Calculated properties

(NH4)5KTa6Cl20 in Cm | r²SCAN | heat of formation -1.1 eV/atom
tetragonal TaNb2 in I4/mmm | r²SCAN | ρ_calc 11.27 g/cm^3 | decomposition energy (negative if stable) 4 meV atom⁻¹ | E_coh 6.94 eV/atom | density of states at the Fermi energy 1.31 per eV per atom
hexagonal LiCdBi in P6_3mc | r²SCAN+D4 | average volume per atom 26 Å3/atom
orthorhombic Gd4O5 in Iba2 | r²SCAN | maximum local magnetic moment 6.90 μB | magnetization 0.00 T | lowest energy among non-FM spin configurations, referenced to FM -17 meV per magnetic atom
monoclinic NiMn4O8 in C2/m | r²SCAN+U | ρ_calc 4.63 g/cm^3 | decomposition energy (negative if stable) 61 meV atom⁻¹
hexagonal U2Os3Ir in P6_3/mmc | r²SCAN | shear modulus of elasticity 21 GPa | Young modulus 60 GPa
kusachiite (Bi2CuO4) | r²SCAN+U | shear modulus of elasticity 28 GPa | Young modulus 72 GPa
LiAg3Se2 in P-3m1 | r²SCAN+D4 | ρ_calc 6.67 g/cm^3 | decomposition energy (negative if stable) 66 meV atom⁻¹ | density of states at the Fermi energy 0.02 per eV per atom
rhombohedral Na2RuSbO6 in R-3 | HSE | computed minimum direct energy gap 2.38 eV
orthorhombic SrLa2Cu3O7 in Pbam | r²SCAN linear response | magnon velocity v_m calculated by the linear-response method 182.0 km s⁻¹
KBiScOsO6 in R3, (01-12) surface | r²SCAN (remark: may be polar) | γ_surf 1.0 J/m²
monoclinic LaHfSbO5 in P2_1/c | r²SCAN+rVV10 | heat of formation -3.1 eV/atom